A (100)-oriented surface of Cu2MnRh5 [I4/mmm] (3.8 Å thick layer) was studied in DFT (PBEsol), where its electronic DOS in a window of about ±0.2 eV centered on the Fermi energy equals 1.699 states/eV per atom, its spin polarization around the Fermi energy equals 18.54 % and its maximum local spin moment equals 3.255 Bohr magnetons. Within r2SCAN meta-GGA, the (101) surface of LaPd4Sn2 [I4/mcm] (8.8 Å film) is found to have an electronic DOS in a window of about ±0.2 eV centered on the Fermi energy of 0.523 states/eV per atom. Within DFT (PBEsol), Al2GeMn [Cmcm] is found to have an electronic DOS in a window of about ±0.2 eV centered on the Fermi energy of 0.465 states/eV per atom, a spin polarization around the Fermi energy of -42.82 % and a maximum local spin moment of 0.428 Bohr magnetons. Within WC, a (001)-oriented surface of NaCl-type indium arsenide (11.3 Å thick layer) (remark: doubtful) is found to have an electronic DOS in a window of about ±0.2 eV centered on the Fermi energy of 0.535 states/eV per atom. The (110) surface of YAlSi [I41md] (4.3 Å film) was studied in r2SCAN meta-GGA, where its electronic DOS in a window of about ±0.2 eV centered on the Fermi energy equals 0.337 states/eV per atom. Within r2SCAN meta-GGA, a (10-11)-oriented surface of CuRh4 [R-3m] (9.2 Å thick layer) (remark: doubtful) is found to have an electronic DOS in a window of about ±0.2 eV centered on the Fermi energy of 1.387 states/eV per atom. The (11-20) surface of Ag3Cu [P-6m2] (5.6 Å film) was studied in HSE06 hybrid DFT, where its electronic DOS in a window of about ±0.2 eV centered on the Fermi energy equals 0.315 states/eV per atom. Y2ScAu2 [P4/mbm] was studied in N12, where its electronic DOS in a window of about ±0.2 eV centered on the Fermi energy equals 1.551 states/eV per atom.